magnesium zinc selenide (MgZn₇Se₈) (space group F-43m, No. 216), F_Se defect, ordered alloy, 16e site, 3 Zn + 1 Mg neighbours at a mean 2.47 Å
functional: DFT-r2SCAN
nearest-neighbour distance dNN of F (neighbour: Mg), charge +1: 1.89 Å
off-centre displacement of the F atom at charge +1: 0.65 Å
nearest-neighbour distance dNN of F (neighbour: Mg), charge -1: 1.86 Å
off-centre displacement of the F atom at charge -1: 1.32 Å